Formula & Space group & Case & Theory & Result \\
\hline
Ge₂SiSe₆ & I4̄2d & - & r2SCAN+rVV10 & shear modulus of elasticity 15 GPa; Young modulus 38 GPa \\
Ni₅B₂(113̄) surface & C2/c & nonmagnetic calculation & RPBE & surface formation energy 2.17 J/m2 \\